Simulation summary

[r2SCAN+rVV10] Sn(100) (I4_1/amd)/Ni2Ge(001) (Pnma) junction: ideal work of separation = 2.95 J/m^2, shortest nearest-neighbour distance across the interface = 2.47 Å, work function difference (Sn minus Ni2Ge) = -0.665 eV
[r2SCAN+rVV10] Pt(100) (Fm-3m)/Tl(10-10) (P6_3/mmc) junction: ideal work of separation = 2.92 J/m^2, shortest nearest-neighbour distance across the interface = 2.75 Å, work function difference (Pt minus Tl) = 2.27 eV
[r2SCAN+rVV10 with HSE06 band edges] Sr4P2O(001) (I4/mmm)/Si(100) (Fd-3m) interface: hole barrier from Sr4P2O into Si = -0.224 eV, electron barrier from Si into Sr4P2O = 0.566 eV
[r2SCAN+rVV10] PtAl(100) (P2_13)/In2O3(100) (Ia-3) junction, lattice match 2: shortest nearest-neighbour distance across the interface = 1.74 Å
[r2SCAN+D4] AsSe2 (space group C2, No. 5): enthalpy of formation = -0.10 eV per atom
[r2SCAN+rVV10 with HSE06 band edges] GaSe on WSTe: electron barrier from WSTe into GaSe = -0.338 eV
[r2SCAN+rVV10 with HSE06 band edges] CdBr2(0001) (P6_3mc) [4H polytype]/GaAs(111)A (F-43m) interface, lattice match 2: hole barrier from CdBr2 into GaAs = -3.59 eV, electron barrier from GaAs into CdBr2 = -1.01 eV
[r2SCAN] ZnH4C4O4 (space group C2/c, No. 15): r2SCAN electronic dielectric constant = 2.64